{"compound": "Ir(hfac)(CO) adsorbed on Ir(111)", "system": "hfac: hexafluoroacetylacetonate", "method": "rev-vdW-DF2", "shortest iridium-iridium bond from adsorbate to surface [Å]": 2.60, "nearest surface Ir distance from adsorbate O [Å]": 2.07, "nearest surface Ir distance from adsorbate C [Å]": 2.17, "intra-adsorbate Ir–C bond length [Å]": 1.82, "maximum C-O bond length within the adsorbate [Å]": 1.43, "maximum Ir-O bond length within the adsorbate [Å]": 2.14}